Computed values

* Si–N bond rupture upon HF attack on the silicon nitride model compound Si(NH2)2F-NHSiH3 in aqueous media, 3 extra explicit H2O, [etchant] = 1 M, associative pathway: LC-ωPBE-D3(BJ)/SMD//B3LYP-D4 (remark: this method missed its lab check; in ωB97M-V/SMD it lies below a neighboring minimum, so is no barrier from that side) Gibbs energy of the fourth transition state relative to the separated reactants (H transfer, 25 °C) -46.9 kJ/mol
* the aqueous cleavage of the Si-N bond of Si(NH2)2F-N(SiH3)2 (a cluster model of silicon nitride) by H3PO4, 3 further explicit waters, etchant at 1 mol/L, associative path: ωB97M-V/C-PCM//B3LYP-D4 (remark: this method missed its lab check; in ωB97M-V/SMD it lies below a neighboring minimum, so is no barrier from that side) Gibbs energy of the fourth transition state relative to the separated reactants (H transfer, 25 °C) -64.7 kJ/mol